At the Quantum ESPRESSO (PBE, equivalent core) level, the Si(O)(O)–Si dimer terminated by Cl (left) and OH (right) and strained by +0.5% shows a Si 2p CLS (left atom) of 2.69 eV and a Si 2p binding energy shift of the right atom of 1.08 eV. At the DFT (r2SCAN) level, KClF6 (R-3m) shows a ΔHf of -1.27 eV atom⁻¹. At the DFT-PBE level, the (111) surface of LuIn (P4/mmm) shows a surface energy γ of 1.06 J/m^2. According to DFT (r2SCAN), the (103) surface of neodymium oxyselenide (Nd2O2Se) (I4/mmm) (remark: 4f levels left out) has a valence band maximum below the vacuum level of 4.18 eV.